Compound & Symmetry & Case & Theory & Remark & Calculated band gap [eV] \\
\hline
InGaSeTe & P3m1 & (0001) plane strained biaxially by -1.5%, remaining dimensions unchanged & DD-r2SCANH+SOC & - & 0.96 \\
LuTa2Ru3 & P4/mmm & - & hybrid DFT (HSE06) & - & 0.00 \\
SnGe4O9 & C2 & - & hybrid DFT (HSE06) & - & 4.67 \\
LuCuO2 & P6_3/mmc & ε_biax = -1% in the (10-10) plane & hybrid DFT (HSE06) & - & 3.94 \\
SrCu3O4 & Cmmm & - & hybrid DFT (HSE06) & doubtful & 2.66 \\
Sr2MgAlIn2 & Cm & uniaxial [010] strain of +2.25%, laterally clamped & HSEsol+SOC & - & 0.00 \\
MgCoNi2C & P4/mmm & - & hybrid DFT (HSE06) & - & 0.00 \\
GeSn3O8 & Pmmm & on the lattice of HfSn3O8 & hybrid DFT (HSE06) & - & 1.90 \\